DFT results

MoVS2TeSe (#6) was studied in MACE-MPA-0 (machine-learned potential) (remark: doubtful: it includes the strain energy of another functional's geometry), where its mixing enthalpy with respect to R3m VMoS2Te2 and R3m VMoS2Se2 equals -4.577 meV/atom.